Computed values

Crystal, Symmetry, Theory, Result
Nb6TaSb, "Pm-3, #200", r²SCAN, mean Bader basin volume V_Bader of Ta 19.8 Å³; mean Bader basin volume V_Bader of Nb 17.3 Å³; mean Bader basin volume V_Bader of Sb 23.9 Å³
Sc4PdC2, Cmcm, r²SCAN, mean Bader basin volume V_Bader of Sc 11.4 Å³; mean Bader basin volume V_Bader of Pd 30.1 Å³; mean Bader basin volume V_Bader of C 18.9 Å³
AcYGeO5, "C2/c, #15", r²SCAN, mean Bader basin volume V_Bader of Y 12.4 Å³; mean Bader basin volume V_Bader of Ac 22.4 Å³; mean Bader basin volume V_Bader of Ge 8.1 Å³; mean Bader basin volume V_Bader of O 15.9 Å³
Mg3Mo2O8(SeO3), P-1, r²SCAN, mean Bader basin volume V_Bader of Mg 4.7 Å³; mean Bader basin volume V_Bader of Mo 9.1 Å³; mean Bader basin volume V_Bader of Se 15.4 Å³; mean Bader basin volume V_Bader of O 14.3 Å³
Cu5Ni, "C2/m, #12", r²SCAN, mean Bader basin volume V_Bader of Ni 11.5 Å³; mean Bader basin volume V_Bader of Cu 11.2 Å³
UAuRbTe3, "Cmcm, #63", r2SCAN+rVV10, mean Bader basin volume V_Bader of Rb 28.1 Å³; mean Bader basin volume V_Bader of Au 26.1 Å³; mean Bader basin volume V_Bader of U 22.2 Å³; mean Bader basin volume V_Bader of Te 41.2 Å³
GaC3H7S2, "P-1, #2", r2SCAN+rVV10, mean Bader basin volume V_Bader of Ga 13.3 Å³; mean Bader basin volume V_Bader of C 10.3 Å³; mean Bader basin volume V_Bader of H 6.2 Å³; mean Bader basin volume V_Bader of S 28.2 Å³
La4GeSb2Se, "P2/m, #10", r2SCAN+rVV10, mean Bader basin volume V_Bader of La 24.2 Å³; mean Bader basin volume V_Bader of Ge 38.0 Å³; mean Bader basin volume V_Bader of Sb 43.3 Å³; mean Bader basin volume V_Bader of Se 35.5 Å³
ThRb2Se3, "C2/m, #12", r2SCAN+rVV10, mean Bader basin volume V_Bader of Rb 28.9 Å³; mean Bader basin volume V_Bader of Th 22.7 Å³; mean Bader basin volume V_Bader of Se 41.6 Å³
NiNb2S5, "Cmcm, #63", r2SCAN+rVV10, mean Bader basin volume V_Bader of Ni 11.2 Å³; mean Bader basin volume V_Bader of Nb 11.8 Å³; mean Bader basin volume V_Bader of S 24.5 Å³
Hf6PtSn2, P-62m, r²SCAN, mean Bader basin volume V_Bader of Hf 17.8 Å³; mean Bader basin volume V_Bader of Pt 27.1 Å³; mean Bader basin volume V_Bader of Sn 28.7 Å³
W3Ta4, "Cm, #8", r²SCAN, mean Bader basin volume V_Bader of Ta 15.9 Å³; mean Bader basin volume V_Bader of W 18.4 Å³
Ti2SbS6, "C2/m, #12", r2SCAN+rVV10, mean Bader basin volume V_Bader of Ti 8.9 Å³; mean Bader basin volume V_Bader of Sb 15.6 Å³; mean Bader basin volume V_Bader of S 26.3 Å³
Zn3Mg, "Pmmn, #59", r²SCAN, mean Bader basin volume V_Bader of Mg 6.5 Å³; mean Bader basin volume V_Bader of Zn 19.3 Å³
Bi3PtSr3, "C2/m, #12", r2SCAN+rVV10, mean Bader basin volume V_Bader of Sr 21.3 Å³; mean Bader basin volume V_Bader of Pt 31.0 Å³; mean Bader basin volume V_Bader of Bi 42.7 Å³
Zn2AuIr, "P4/mmm, #123", r²SCAN, mean Bader basin volume V_Bader of Ir 18.6 Å³; mean Bader basin volume V_Bader of Au 18.1 Å³; mean Bader basin volume V_Bader of Zn 10.4 Å³